First-principles data

| crystal | space group | system | theory | remark | result |
|---|---|---|---|---|---|
| ZnCN2 | R-3m | - | AFQMC | - | cohesive energy 4.700 eV per atom |
| BaPbZn2Sb2F2 | P21/m | 2 + 2 superlattice | HSE06 | doubtful: it includes the strain energy of another functional's geometry | formation energy from the elements -1.42 eV per atom |
| MnFeNi4GaSi | P4/mmm | 1 + 1 superlattice | PBEsol | - | volume per atom 11.2 Å³ per atom |
| NbTaNaLiSe6 | Cm | 1 + 1 superlattice | PBEsol | - | formation energy from the elements -0.61 eV per atom |
| Ga6Ba2SiGe | Aem2 | 2 + 2 superlattice | r²SCAN | - | average nearest-neighbor distance around Ge (CN = 5) 2.666 Å |
| Cu4SmLaMg2 | P-6m2 | 1 + 1 superlattice | r²SCAN | - | magnetization M 0.80 Bohr magnetons per atom |
| Cu2Cs2SSe | Amm2 | - | PBEsol | - | formation energy from the elements -0.73 eV per atom |
| Sr2AgPdAu8 | P-6m2 | 2 + 2 superlattice | PBEsol | - | volume per atom 20.3 Å³ per atom |
| SrMg2Au | Cmcm | - | PBEsol | - | volume per atom 25.5 Å³ per atom |
| AlLaTeSe | Pm | 3 + 3 superlattice | PBEsol | - | polycrystalline shear modulus in the Voigt-Reuss-Hill approximation 35.57 GPa; VRH-averaged elastic modulus E 88.72 GPa; ν (Hill average) 0.247; longitudinal wave speed cL in a polycrystal 4.235 km s⁻¹; aggregate shear-wave velocity VS 2.455 km s⁻¹; Debye temperature from elastic constants 273.1 K |
| Zr2Cu2SiGeP2 | P-4m2 | 1 + 1 superlattice | PBEsol | - | formation energy from the elements -0.80 eV per atom |
| GaMnB | C2/m | - | HSE06 | doubtful | calculated bandgap 0.47 eV |
| SnInAu2 | P-6m2 | 3 + 3 superlattice | HSE06 | - | volume per atom 22.7 Å³ per atom |
| Ag2BaSbAs | I4mm | 3 + 3 superlattice | TM | doubtful: it includes the strain energy of another functional's geometry | formation energy from the elements -0.49 eV per atom |
| Ti3SnN | Cmcm | - | r2SCAN+SOC | doubtful: it includes the strain energy of another functional's geometry | formation energy from the elements -1.09 eV per atom |
| Pd4W | I4/m | - | HSE06 | - | calculated bandgap 0.00 eV |
| Mo3V3Si2 | R-3 | 2 + 2 superlattice | PBEsol | - | bulk modulus K 241 GPa |
| Al2PtPdY4 | Pmm2 | 1 + 1 superlattice | r²SCAN | - | mass density 6.253 g/cm³; nearest-neighbor distance averaged over all atoms 2.863 Å; unit-cell parameter a 3.888 Å; b 4.392 Å; cell parameter along the c axis 11.06 Å; average nearest-neighbor distance around Pt (CN = 2) 2.680 Å |
| AlHfTi6 | P-3m1 | 2 + 2 superlattice | PBEsol | - | formation energy from the elements -0.11 eV per atom |
| TiZrSi2O8 | Pmma | 2 + 2 superlattice | HSE06 | - | volume per atom 10.3 Å³ per atom |
| Ga2TeSSe | Cc | - | HSE06 | - | calculated bandgap 2.52 eV |
| Pd2Ti2SiGe | P21/m | 2 + 2 superlattice | PET-OMat-S (machine-learned potential) | - | formation energy from the elements -0.77 eV per atom |
| CuTiAu4 | Amm2 | 1 + 1 superlattice | EAM (force field) | - | volume per atom 16.5 Å³ per atom |
| Ga4InAlAu2La2 | Pmm2 | 1 + 1 superlattice | HSE06 | - | formation energy from the elements -0.72 eV per atom |
| Zn2SiGeP2Sb2 | P1 | 1 + 1 superlattice | MACE-MPA-0 (machine-learned potential) | - | volume per atom 23.8 Å³ per atom |
| GaAlCu2Co2Ru2 | P4mm | 2 + 2 superlattice | r²SCAN | doubtful | volume per atom 12.3 Å³ per atom |
| NbSeSH | R3m | 2 + 2 superlattice | rVV10 | - | bulk modulus K 55 GPa |
| DyCuOSe | P4/nmm | - | r2SCAN+SOC | - | DOS near EF (about ±0.4 eV) 0.580 states/eV per atom; maximum local spin moment 4.711 μ_B; magnitude of the largest atomic orbital magnetic moment 0.634 μ_B |
| SrCaTi2O6 | P4/mmm | 2 + 2 superlattice | PBEsol | - | volume per atom 11.6 Å³ per atom |
| TiSnSe2S2 | Cm | 1 + 1 superlattice | HSE06+D3(BJ) | - | DOS near EF (about ±0.4 eV) 0.120 states/eV per atom |
| LuScMn2Ru2Si2Ge2 | P2 | 2 + 2 superlattice | MACE-MPA-0 (machine-learned potential) | - | volume per atom 16.2 Å³ per atom |
| LiLa2AuO2Te2 | P-4m2 | - | r²SCAN | - | formation energy from the elements -2.32 eV per atom |